formula & system & method & intrinsic atomic orbital charge on Hf [e] & mean intrinsic atomic orbital charge per Cl ligand [e] & intrinsic atomic orbital charge on the water ligand [e] & intrinsic atomic orbital charge on the most positive H [e] \\
\hline
aqueous [HfCl5(H2O)]⁻ ion & octahedral, singlet & ωB97M-V/SMD//B3LYP-D4 with no outer waters & 1.17 & -0.48 & 0.21 & 0.448 \\